{"formula": "hexagonal CuAl", "sg": "P-6m2", "case": "Cu-site Co, 1 in 18", "xc": "DFT (r2SCAN)", "average DOS within approximately ±0.4 eV of the Fermi level [states/eV per atom]": 0.203}
{"formula": "Si3GeC2", "sg": "Cc", "case": "(010) surface, 5.1 Å film", "xc": "PBE+D3", "calculated electronic band gap [eV]": 0.0}
{"formula": "orthorhombic Ta2MgO6", "sg": "Amm2", "xc": "DFT (PBE)", "remark": "doubtful", "direction-averaged hole mass m_h (harmonic mean) [m0]": 3.393}
{"formula": "ZnLaSbO", "case": "(100) surface slab, about 8 Å thick (on the ordered crystal's own axes)", "xc": "DFT (PBEsol)", "cell parameter a [Å]": 4.192, "b [Å]": 9.396, "average distance from each atom to its closest neighbor [Å]": 2.444, "thickness between the outermost atoms [Å]": 6.728}
{"formula": "orthorhombic SnHfO4", "sg": "Pnc2", "xc": "SevenNet-l3i5 (machine-learned potential)", "volume per atom [Å3/atom]": 12}
{"formula": "rhombohedral GaInS3 (11-20)", "sg": "R3c", "case": "12.7 Å film", "xc": "DFT (r2SCAN)", "average distance from each atom to its closest neighbor [Å]": 2.292, "vertical distance between the film's topmost and bottommost nuclei [Å]": 13.21, "minimum nearest-neighbour distance [Å]": 2.208}
{"formula": "monoclinic MoWO4", "sg": "Cm", "xc": "PBE+D3(BJ)", "average layer-to-layer distance [Å]": 4.994}
{"formula": "matlockite-type PrOCl", "xc": "hybrid DFT (HSE06)", "net magnetization [μB per atom]": 0.7}
{"formula": "NiAs-type VP (10-10)", "case": "8.0 Å film", "xc": "DFT (PBEsol)", "average distance from each atom to its closest neighbor [Å]": 2.327, "vertical distance between the film's topmost and bottommost nuclei [Å]": 7.179, "minimum nearest-neighbour distance [Å]": 2.285}
{"formula": "trigonal WHfC (11-20)", "sg": "P3m1", "case": "4.6 Å film", "xc": "PET-OMat-S (machine-learned potential)", "surface energy per unit area [J m-2]": 2.7}
{"formula": "high-temperature tetragonal NbPO5", "xc": "HSE06@PBE", "calculated electronic band gap [eV]": 5.4}
{"formula": "Na4IrO4", "sg": "I4/m", "xc": "SevenNet-l3i5 (machine-learned potential)", "formation enthalpy [eV per atom]": -1.3}
{"formula": "zincblende AlAs", "case": "Al-site Si, 1 in 16", "expt.": "undoped AlAs (F-43m): band gap 2.16 eV (approximate)", "xc": "DFT (r2SCAN)", "remark": "doubtful: the moment doesn't fit the electron count, so bands are partly filled on this k-mesh", "calculated largest spacing between adjacent energy levels near the Fermi level [eV]": 1.735, "calculated E_gap (HOMO-LUMO) [eV]": 0.000}
{"formula": "monoclinic ZnCdMgO3", "sg": "P21/m", "xc": "SevenNet-l3i5+D3(BJ) (machine-learned potential)", "remark": "without LO-TO splitting", "maximum zone-center phonon frequency (no LO-TO splitting) [cm⁻¹]": 528}
{"formula": "W2SeTe3", "case": "sheet", "xc": "DFT (r2SCAN)", "remark": "doubtful", "electron affinity χ [eV]": 4.5}
{"formula": "orthorhombic GeSn3O8", "sg": "Immm", "case": "O-site P (site 3 of 3), 1 in 16", "xc": "r²SCAN+rVV10", "total spin magnetic moment of the cell [μB]": 1, "maximum site-projected spin moment [μB]": 0.399}
{"formula": "trigonal MoSi3C4", "sg": "P3m1", "case": "neutral vacant C site (site 1 of 4), 32-atom cell", "xc": "DFT (PBEsol)", "remark": "doubtful: the average over energy may be far from the value at the Fermi level itself, and can even change the other way", "average DOS within approximately ±0.4 eV of the Fermi level [states/eV per atom]": 0.337}
{"formula": "ZnWO4", "sg": "P2/c", "case": "(001) surface, 7.4 Å film", "xc": "HSE06@PBE", "calculated electronic band gap [eV]": 3.9}
{"formula": "trigonal Zn5MgO6", "sg": "P3m1", "case": "Zn-site Ag (site 2 of 5), 1 in 15", "xc": "DFT (PBEsol)", "ΔE_sub [eV]": 3.9}
{"formula": "orthorhombic AlBN2", "sg": "Pmc21", "xc": "PET-OMat-S (machine-learned potential)", "volume per atom [Å3/atom]": 8}
{"formula": "antifluorite Rb2Se (111)", "case": "18.4 Å film", "xc": "MACE-MPA-0 (machine-learned potential)", "surface energy per unit area [J m-2]": 0.1}
{"formula": "orthorhombic GaInAsSb (010)", "sg": "Pmm2", "case": "11.0 Å film", "xc": "DFT-LDA", "remark": "doubtful: the gap is so narrow that the bands may be crossed or inverted", "calculated direct gap E_g,dir [eV]": 0.068}
{"formula": "monoclinic NbTaN2", "sg": "Pm", "case": "neutral vacant N site (next to 5 Ta), 24-atom cell, from the pure elements", "xc": "DFT-LDA", "remark": "doubtful: it includes the strain energy of another functional's geometry", "energy of formation [eV]": 4.9}
{"formula": "Hf2Zr3NbN6", "sg": "P3m1", "xc": "DFT (r2SCAN)", "average DOS within approximately ±0.4 eV of the Fermi level [states/eV per atom]": 0.268}
{"formula": "Hf2ZrS6", "sg": "P-3m1", "case": "Cl substituting for S (site 1 of 3), 1 in 24", "xc": "r²SCAN+D3(BJ)", "cell parameter a [Å]": 3.634, "cell length c [Å]": 17.66, "mean dopant–neighbour distance over the 3 closest atoms [Å]": 2.674, "change in average atomic volume [%]": -0.190}
{"formula": "monoclinic AlAgSSe", "sg": "Cc", "xc": "PET-OMAD-S+D3(BJ) (machine-learned potential)", "bulk modulus [GPa]": 57}
{"formula": "tetragonal VScCa2O6", "sg": "I4/m", "xc": "LAK", "calculated electronic band gap [eV]": 2.0}
{"formula": "orthorhombic PdPtSi2", "sg": "Pmn21", "case": "neutral Pd antisite on the Pt site, 32-atom cell", "xc": "LAK", "average DOS within approximately ±0.4 eV of the Fermi level [states/eV per atom]": 0.262}
{"formula": "trigonal NbTaO3Se", "sg": "P31m", "xc": "DFT (r2SCAN)", "remark": "doubtful: it includes the strain energy of another functional's geometry", "formation enthalpy [eV per atom]": -1.9}
{"formula": "orthorhombic AlNaI4", "sg": "Pnma", "xc": "DFT (PBEsol)", "formation enthalpy [eV per atom]": -1.1}
{"formula": "L12 Fe3Ge", "expt.": "a = 3.66 Å (cubic L1_2 (ε1))", "xc": "DFT (PBE)", "cell parameter a [Å]": 3.637}
{"formula": "WMo2C3", "sg": "P-6m2", "case": "neutral N interstitial, 24-atom cell", "xc": "DFT (PBEsol)", "average DOS within approximately ±0.4 eV of the Fermi level [states/eV per atom]": 0.183}